Computed values

Crystal  Space group  System  Method  Result
BaCuSnTe4  I-4  -  GGA-PBE  density of states within about 0.2 eV of the Fermi level 0.596 states/eV per atom
MnP-type NiSi  Pnma  +1.5% shear strain between [010] and [100]  GGA-PBE  density of states within about 0.2 eV of the Fermi level 0.265 states/eV per atom
Ag  C2/m, monoclinic  (001) in-plane biaxial strain of +1.2%  GGA-PBE  density of states within about 0.2 eV of the Fermi level 0.275 states/eV per atom; mean Fermi velocity 13.88 10⁵ m/s; energy relative to the unstrained cell 1.093 meV/atom; mean in-plane stress, positive in tension 0.774 GPa
CuAl3  P4/mmm, tetragonal  -  SCAN  density of states within about 0.2 eV of the Fermi level 0.323 states/eV per atom; mean Fermi velocity 10.22 10⁵ m/s